Compound & Symmetry & Case & measured & Theory & Remark & Result \\
\hline
2H-GaSb & - & - & - & LAK & - & elastic constant C11 -82.33 GPa; elastic constant C12 207.2 GPa; elastic constant C13 9.92 GPa; elastic constant C33 121.0 GPa; elastic constant C44 21.35 GPa \\
ordered Sn0.25Ge0.25Si0.5S2 & Pmmm, No. 47 & - & - & MACE-MPA-0 (machine-learned potential) & - & ΔEf -0.14 eV atom⁻¹ \\
Bi2S3 & - & 2D sheet & - & DFT-HSE06 & - & theoretical direct gap Eg,dir 2.036 eV \\
Pd3CoGeSi3 & Pm, No. 6 & - & - & revPBE & - & density of states N(E) averaged over approximately EF ± 0.2 eV 0.298 states/eV per atom \\
Ni6CSn2 & P-62m & - & - & DFT-r2SCAN & - & DOS at the Fermi level 0.319 states/eV per atom \\
cubic Laves phase Al2Sr & - & - & - & DFT-r2SCAN & - & cell volume per atom 23.5 Å3/atom \\
zinc-blende AlP & F-43m & on the lattice of GaP & unstrained AlP (zincblende, F-43m): zone-centre TO phonon = 54.5 meV & DFT-PBEsol & without LO-TO splitting & highest-frequency Γ mode without LO–TO splitting 444 cm-1 \\
Cs3BrI2 & P4/mmm, No. 123 & +1.5% isotropic strain within the (001) plane & - & MACE-MPA-0 (machine-learned potential) & - & cell volume per atom 49.1 Å3/atom \\